Calculated properties

Formula  Symmetry  Functional  Result
Gd₃ZrO  Pm-3m, No. 221  r2SCAN  field gradient Vzz (Gd) -11.7 ×10²¹ V/m²; field gradient's asymmetry (Gd) 0.00; quadrupole coupling size (Gd) 360 MHz; highest NQR line (Gd) 180 MHz; field gradient Vzz (Zr) 0.34 ×10²¹ V/m²; field gradient's asymmetry (Zr) 0.00
Rb₂FeSe₂  Ibam, No. 72  r2SCAN+rVV10  field gradient Vzz (Rb) -2.44 ×10²¹ V/m²; field gradient's asymmetry (Rb) 0.03; quadrupole coupling size (Rb) 7.87 MHz; highest NQR line (Rb) 3.94 MHz; field gradient Vzz (Fe) -1.16 ×10²¹ V/m²; field gradient's asymmetry (Fe) 0.20
Mn2Co2GaGe  Pmc21  r2SCAN  field gradient Vzz (Ga) 6.89 ×10²¹ V/m²; field gradient's asymmetry (Ga) 0.22; quadrupole coupling size (Ga) 28.5 MHz; highest NQR line (Ga) 14.4 MHz; field gradient Vzz (Ge) 8.69 ×10²¹ V/m²; field gradient's asymmetry (Ge) 0.32
Ba₅Rh  Pmma, No. 51  r2SCAN  field gradient Vzz (Rh) 3.67 ×10²¹ V/m²; field gradient's asymmetry (Rh) 0.47
FeCoGe₄  I4/mcm, No. 140  r2SCAN  field gradient Vzz (Ge) -5.32 ×10²¹ V/m²; field gradient's asymmetry (Ge) 0.71; quadrupole coupling size (Ge) 25.2 MHz; highest NQR line (Ge) 4.03 MHz
HgCrF5  C2/c  r2SCAN+U  field gradient Vzz (Cr) 3.44 ×10²¹ V/m²; field gradient's asymmetry (Cr) 0.35; quadrupole coupling size (Cr) 12.5 MHz; highest NQR line (Cr) 6.37 MHz
CaMg₁₄Co  Pm, No. 6  r2SCAN  field gradient Vzz (Ca) -1.34 ×10²¹ V/m²; field gradient's asymmetry (Ca) 1; quadrupole coupling size (Ca) 1.32 MHz; highest NQR line (Ca) 0.253 MHz; field gradient Vzz (Co) 2.62 ×10²¹ V/m²; field gradient's asymmetry (Co) 0.88
C13H14AgF3N2O5S  P-1  r2SCAN+rVV10  field gradient Vzz (Ag) -22.0 ×10²¹ V/m²; field gradient's asymmetry (Ag) 0.38; field gradient Vzz (S) 3.21 ×10²¹ V/m²; field gradient's asymmetry (S) 0.14; quadrupole coupling size (S) 5.38 MHz; highest NQR line (S) 2.70 MHz
ZrVAt₆  P-31m, No. 162  r2SCAN+rVV10  field gradient Vzz (Zr) -2.50 ×10²¹ V/m²; field gradient's asymmetry (Zr) 0.00; quadrupole coupling size (Zr) 10.6 MHz; highest NQR line (Zr) 3.19 MHz; field gradient Vzz (V) 0.47 ×10²¹ V/m²; field gradient's asymmetry (V) 0.00
TaSeS  P3m1, No. 156  r2SCAN+rVV10  field gradient Vzz (S) -0.61 ×10²¹ V/m²; field gradient's asymmetry (S) 0.00; quadrupole coupling size (S) 1.03 MHz; highest NQR line (S) 0.513 MHz
SbO(PO₄)  P2₁2₁2₁, No. 19  r2SCAN  field gradient Vzz (Sb) 10.6 ×10²¹ V/m²; field gradient's asymmetry (Sb) 0.52; quadrupole coupling size (Sb) 139 MHz; highest NQR line (Sb) 39.7 MHz; field gradient Vzz (P) 0.95 ×10²¹ V/m²; field gradient's asymmetry (P) 0.36
LaMgZn₂Ge₂  P-3m1, No. 164  r2SCAN  field gradient Vzz (La) -1.18 ×10²¹ V/m²; field gradient's asymmetry (La) 0.00; quadrupole coupling size (La) 5.87 MHz; highest NQR line (La) 1.26 MHz; field gradient Vzz (Mg) -0.35 ×10²¹ V/m²; field gradient's asymmetry (Mg) 0.00